[r2SCAN+D3(BJ)-ATM] InBiTa2O8 (space group #2) (remark: doubtful: it includes the strain energy of another functional's geometry): ΔH_mix relative to BiTaO4 (P-1) and InTaO4 (P-1) = 7.293 meV atom⁻¹
[r2SCAN+D3(BJ)-ATM] In3BiTa4O16 (space group #1) (remark: doubtful: it includes the strain energy of another functional's geometry): ΔH_mix relative to BiTaO4 (P-1) and InTaO4 (P-1) = 17.48 meV atom⁻¹